Simulation summary

* Rh₂Ni₃ (Immm, No. 71), (001) plane strained biaxially by +1.5%, remaining dimensions unchanged: DFT-PBEsol spin polarisation near the Fermi level -6.89 %, mean in-plane stress, positive in tension 6.994 GPa